PBEsol run on Cu₂HgGeS₂Te₂ (#42) finished: volume = 23.6 Å³ per atom
HSE06 run on Mg-Ti-Ir compound MgTi₃Ir₄ (#166) finished: lowest optical phonon at the zone centre (negative if imaginary) = -54.11 cm⁻¹
BEEF-vdW run on ScCoGa5 (P4/mmm) finished: density of states within about 0.2 eV of the Fermi level = 0.311 states/eV per atom
PBEsol run on AgGa₂PSe₂ (#119) finished: volume = 22.9 Å³ per atom
PBEsol run on hafnium niobium antimonide (Hf₂NbSb) (#40) finished: energy of formation = -0.29 eV per atom
HSE06 run on Ti-Zn-Sn compound TiZnSn (#194) finished: energy of formation = -0.13 eV per atom
PET-MAD-S 1.6 (machine-learned potential) run on HgCd₄S₃Se₂ (#44) finished: shear modulus (Hill average) = 14.63 GPa, Young's modulus (Hill average) = 40.25 GPa, Poisson's ratio (Hill average) = 0.376, longitudinal speed of sound in a polycrystal = 3.627 km/s, transverse speed of sound in a polycrystal = 1.618 km/s, elastic Debye temperature = 181.4 K
PET-MAD-S 1.6 (machine-learned potential) run on RbVN2 (Fd-3m) finished: shear modulus (Hill average) = 41.14 GPa, Young's modulus (Hill average) = 110.2 GPa, elastic constant C11 = 144.7 GPa, elastic constant C12 = 99.48 GPa, elastic constant C44 = 61.42 GPa, Poisson's ratio (Hill average) = 0.340